| Crystal | Symmetry | System | Method | Remark | Result |
|---|---|---|---|---|---|
| corundum-type In2O3 | R-3c | neutral In vacancy, 30-atom cell, O-rich | LDA | doubtful: it includes the strain energy of another functional's geometry | defect formation energy 4.6 eV |
| RhTi(11-20) | R-3m | 10.2 Å film | GGA-PBE | doubtful: it includes the strain energy of another functional's geometry | surface energy 1.8 J/m2 |
| Sn2Si7C | P1 | neutral C-on-Sn antisite (site 1 of 2), 30-atom cell, from the pure elements | GGA-PBE | doubtful: it includes the strain energy of another functional's geometry | defect formation energy 0.2 eV |
| t-Se | - | substitutional antimony, 1 in 27 | PBE+D3(BJ) | doubtful | substitution energy -0.1 eV |